Computed values

Fe7PdB4 (Amm2), at 2.5 GPa | PBE | net magnetic moment: 1.13 μB per atom